DFT results

dehydrated a-SiO2 (1.4 free OH nm⁻², strained and exposed Si), HfCl4 adsorbed on a full inhibitor layer of aniline (bound by aniline → C6H6N* + H*; 1.4 per nm²), 1.45 nm² surface unit cell | transition-state theory on r2SCAN+rVV10 (remark: not checked against measurements; one patch of a glass that a learned potential made; the slab has a lower form; with estimated vibrations) | Arrhenius E_a for molecular desorption at 250 °C 1.20 eV | log₁₀ of the Arrhenius prefactor for desorption of the intact molecule, in s⁻¹, at 250 °C 18.0 | log10(k_des/s⁻¹) for molecular desorption at 150 °C 3.8 | log10(k_des/s⁻¹) for molecular desorption at 250 °C 6.5 | log10(k_des/s⁻¹) for molecular desorption at 350 °C 8.3